Computed values

hybrid DFT (HSE06) predicts that Ga4Al4P5As3 (Pmm2) (at 4 GPa) has a calculated smallest valence-to-conduction band gap at the same k-point of 2.133 eV and a 50th-percentile optical transition energy of 5.387 eV.
DFT (r2SCAN) predicts that O8Sr6Ta (Fm-3m) has a lattice parameter a of 10.20 angstrom, a density of 5.227 g cm⁻³ and a mean NN distance of 2.301 angstrom.
HSEsol predicts that HgI (I4/mmm) has a calculated smallest valence-to-conduction band gap at the same k-point of 2.695 eV.
GFN1-xTB (tight binding) gives CuAgZnBr4 (P1) (P1 order with 67% unlike pairs) (remark: doubtful) a directional harmonic mean hole mass ⟨1/mh*⟩⁻¹ of 3.394 m₀.
DFT (PBEsol) predicts that C3Si7 (Cm) (+2.4% biaxial strain parallel to (001)) has an average DOS within approximately ±0.2 eV of the Fermi level of 0.110 states/eV per atom, a strain energy per atom of 12.05 meV/atom and an average of the two in-plane principal stresses (tension taken as positive) of 6.019 GPa.
PET-OMat-S (machine-learned potential) gives Ni5Si3 (Cmmm) a B0 of 200 GPa.
SevenNet-0 (machine-learned potential) gives Hf6AlGa (P-6m2) a B0 of 115 GPa.
PET-OMat-S (machine-learned potential) gives CoIrPtTi (P4222) a formation energy of -0.34 eV atom⁻¹.
PET-OMat-S (machine-learned potential) predicts that Cu5Nb3Ti2 (P4/mmm) has a formation energy of 0.04 eV atom⁻¹.
MACE-MPA-0 (machine-learned potential) predicts that ordered Cd0.25Hg0.75S0.5Te0.5 (R3m) (uniaxial strain ∥ [1-100]: +2%, transverse dimensions constant) has a strain energy per atom of 2.390 meV/atom and a uniaxial stress σ (positive in tension) of 1.177 GPa.
DFT (r2SCAN) gives Al2OTi6 (P-3m1) a V/N of 15.1 A^3/atom.
DFT (r2SCAN) gives Sn4V (I-42m) (uniaxial strain ∥ [100]: +2%) a net magnetization of 0.00 μ_B/atom.
PBEsol+U gives rutile O2V (P42/mnm) (+1.5% [001]/[100] shear strain) (remark: doubtful: the run may have ended in a false, metastable or unconverged electronic or spin state) an average DOS within approximately ±0.2 eV of the Fermi level of 0.174 states/eV per atom, a spin polarization near EF of 100 %, a largest atomic spin magnetic moment of 1.003 μB and a shearing stress of 1.249 GPa.
r2SCAN+rVV10 gives S3Si2 (R-3) a V/N of 20.3 A^3/atom.
PBEsol+U+SOC predicts that F2MnS6 (C2/m) (opposite spins on successive (110) layers) (remark: doubtful: it includes the strain energy of another functional's geometry) has a ΔE vs. FM start of -4.52 meV per Mn atom.
DFT (r2SCAN) gives Ga2Al2N3P (R3m) (-1% biaxial strain in the (0001) plane) a calculated Eg of 0.00 eV.
r2SCAN+D3(BJ) predicts that V2O5 (P-1) has a calculated Eg of 2.34 eV. Measurements on V2O5 (Pmmn) find a band gap of 2.24 eV (single crystal).
TASK gives AgLiO4W (I-4) (lattice fixed to that of NaLiWO4) a calculated smallest valence-to-conduction band gap at the same k-point of 4.213 eV.
SevenNet-0+D3(BJ) (machine-learned potential) predicts that ordered Mg0.5Cd0.5Te (P1) (ordering with Cm symmetry, 58% of pairs unlike) has a V/N of 33.9 A^3/atom.
hybrid DFT (HSE06) predicts that MoP2V (P-3m1) has an average DOS within approximately ±0.4 eV of the Fermi level of 0.403 states/eV per atom.
DFT (r2SCAN) gives AlRu3U2 (P63/mmc) (remark: doubtful: the cell is unstable against strain in DFT) an elastic tensor component C11 of 282.8 GPa, an elastic tensor component C12 of 107.7 GPa, an elastic tensor component C13 of 182.4 GPa, an elastic tensor component C33 of 306.8 GPa and an elastic tensor component C44 of -58.95 GPa.
r2SCANh predicts that Bi2Ge2S5 (P-3m1) (-1.2% biaxial strain parallel to (0001)) has a photon energy at which the absorption coefficient reaches 10 μm⁻¹ of 1.786 eV, a spectral reflectance at 589 nm of 49.99 %, an index of refraction at 589 nm of 5.633, an extinction coefficient k at 589 nm of 1.029, an index of refraction at 193 nm of 0.826 and an extinction coefficient k at 193 nm of 2.109.
DFT (PBEsol) gives TiSiSe (P4/nmm) an arithmetic mean of the Voigt and Reuss shear moduli of 88.31 GPa, a VRH-averaged elastic modulus E of 213.5 GPa, an elastic tensor component C11 of 249.6 GPa, an elastic tensor component C12 of 84.04 GPa, an elastic tensor component C13 of 76.66 GPa and an elastic tensor component C33 of 156.7 GPa.
PET-OMat-S (machine-learned potential) predicts that Au3Ni5Sn4Zr4 (P-43m) (remark: without LO-TO splitting) has a highest-frequency Γ mode without LO–TO splitting of 196 1/cm.